| formula | space group | case | method | remark | calculated band gap [eV] |
|---|---|---|---|---|---|
| BaTeSe2 | P4mm | - | HSE | - | 0.0 |
| MnAl2PbO6 | R3 | - | HISS | not the ground state | 2.3 |
| Sc3Ir2Hg3 | P-62m | - | GGA-PBEsol | - | 0.0 |
| NbHf2Te3SSe2 | Cm | - | optB86b-vdW | - | 0.0 |
| Sr2CaNSb | Imma | - | BLYP+D3 | - | 0.3 |
| CCl3F3Ge | C2/m | uniaxial [100] strain of +2% | HSE06+D3 | - | 6.5 |
| ZrTiN2 | P2/m | - | HSE | - | 0.0 |
| TiIrCoAl | F-43m | - | PBEsol+SOC | - | 0.0 |
| YRu2Zn3 | P6/mmm | - | HSE12s+SOC | - | 0.0 |
| CdMg2S2Se | R3m | - | CAM-B3LYP | - | 5.5 |
| CaCu | P63/mmc | - | PBEsol+SOC | - | 0.0 |
| AlB3As4 | R3m | uniaxial [1-100] strain of +3%, laterally clamped | AM05 | doubtful: the gap is so narrow that the bands may be crossed or inverted | 0.1 |